{"compound": "AgAuCd2Sb2", "space_group": "P-4m2", "method": "GGA-PBE", "calculated E_gap [eV]": 0.00}
{"compound": "InAuSb2(11-20) surface", "space_group": "P3m1", "system": "film thickness 6.4 Å", "method": "GGA-PBEsol", "calculated E_gap [eV]": 0.20}
{"compound": "MnCoSi", "space_group": "Pnma", "system": "(010) surface, 5.3 Å film", "method": "r²SCAN", "calculated E_gap [eV]": 0.00}
{"compound": "trigonal Te(10-11) surface", "system": "film thickness 8.4 Å", "method": "HSE", "calculated E_gap [eV]": 0.00, "experiment": "bulk Te (P3121): band gap 0.33 eV (298 K)"}
{"compound": "KNaH2", "system": "(110)-cut slab, parent-cubic {100} orientation, thickness of about 10 Å, with replacement of the outermost potassium by silver", "method": "LDA", "calculated E_gap [eV]": 0.96}
{"compound": "orthorhombic PbF2(010) surface", "system": "film thickness 5.8 Å", "method": "RPBE", "calculated E_gap [eV]": 4.39, "experiment": "bulk PbF2 (CaF2 type, Fm-3m): band gap 5.0 eV (approximate)"}
{"compound": "GeSiO4", "space_group": "P2", "method": "B3LYP", "calculated E_gap [eV]": 6.60}
{"compound": "TiPtSi(110) surface", "space_group": "F-43m", "system": "film thickness 8.3 Å", "method": "optB88-vdW", "remark": "doubtful: the gap is so narrow that the bands may be crossed or inverted", "calculated E_gap [eV]": 0.11}
{"compound": "Zr2TaC2N(001) surface", "space_group": "I4/mmm", "system": "film thickness 13.7 Å", "method": "r²SCAN", "calculated E_gap [eV]": 0.00}
{"compound": "TaVO5", "space_group": "P21/m", "system": "(010) surface, 5.6 Å film", "method": "HSE", "calculated E_gap [eV]": 3.49}
{"compound": "Sr2LaTaAs4(100) surface", "space_group": "C2/m", "system": "film thickness 14.3 Å", "method": "r²SCAN", "calculated E_gap [eV]": 0.00}
{"compound": "orthorhombic InS(001) surface", "system": "film thickness 3.9 Å", "method": "HSE06@PBE", "calculated E_gap [eV]": 2.11, "experiment": "bulk InS (β, orthorhombic, Pnnm): band gap 2.07 eV (indirect)"}
{"compound": "KTiSn2O6", "space_group": "Amm2", "method": "r²SCAN", "calculated E_gap [eV]": 0.00}
{"compound": "2H-ScCuO2", "space_group": "P63/mmc", "system": "(11-20) surface, 8.1 Å film", "method": "HSE", "calculated E_gap [eV]": 3.40, "experiment": "bulk ScCuO2 (phase not stated): band gap 3.5 eV"}
{"compound": "HfZrO4(110) surface", "space_group": "I4_1/a", "system": "film thickness 3.6 Å", "method": "HSE06@PBE", "calculated E_gap [eV]": 5.57}
{"compound": "PbCl2-type ThS2", "space_group": "Pnma", "method": "rSCAN", "calculated E_gap [eV]": 1.20}